Computed values

CsRbH4N2 [Pm, No. 6] by PET-OMAD-S (machine-learned potential) => Voigt–Reuss–Hill shear modulus 8.79 GPa, Young's modulus E in the Hill approximation 21.37 GPa, ν_H 0.215, isotropic aggregate V_P 2.722 km s⁻¹, transverse wave speed c_T in a polycrystalline solid 1.640 km s⁻¹, θ_D from elastic constants 214.7 K
TiMnRhSn [F-43m], on the lattice of TiMnCoSn by r2SCAN+rVV10 => magnetization M 0.0 μ_B/atom
CdZn4O5 [I-4m2] by DFT-r2SCAN => stiffness matrix element C33 167.2 GPa, stiffness matrix element C44 45.84 GPa, ν_H 0.393, isotropic aggregate V_P 5.540 km s⁻¹, transverse wave speed c_T in a polycrystalline solid 2.329 km s⁻¹, θ_D from elastic constants 337.1 K
BaSrPt [I4mm, No. 107] by HISS => average volume per atom 37 A^3/atom